First-principles data

We ran PET-MAD-S 1.6 (machine-learned potential) on Sc2Pd2ZnAu (Amm2) and found that its shear modulus (Hill average) is 39.29 GPa, its Young's modulus (Hill average) is 104.8 GPa, its Poisson's ratio (Hill average) is 0.334, its longitudinal speed of sound in a polycrystal is 4.156 km/s, its transverse speed of sound in a polycrystal is 2.074 km/s and its elastic Debye temperature is 268.8 K.
We ran LDA on In2Ni3Se2 (R-3m) (at 8 GPa) and found that its density of states within about 0.2 eV of the Fermi level is 0.500 states/eV per atom.
When CuY2Mg (P4mm) is calculated with r²SCAN, the density is 4.521 g/cm³, the mean distance to the nearest neighbour is 2.983 Å, the lattice constant a is 3.358 Å, the lattice constant c is 8.651 Å and the mean distance from the Cu site to its 13 nearest neighbours is 3.115 Å.
We ran r²SCAN on Al2AgV (P4/mmm) and found that its calculated band gap is 0.00 eV.